Computed values

Q: What does r2SCAN give for intermetallic TiCo$_2$Hg (Fm$\bar{3}$m, No. 225)?
A: The Poisson's ratio (Hill average) is 0.356, the longitudinal speed of sound in a polycrystal is 4.913 km/s, the transverse speed of sound in a polycrystal is 2.323 km/s and the elastic Debye temperature is 326.8 K.

Q: What does MACE-MPA-0 (machine-learned potential) give for CdMn$_3$Se$_4$ (cadmium manganese selenide) (P3m1, No. 156)?
A: The formation energy is -0.47 eV/atom.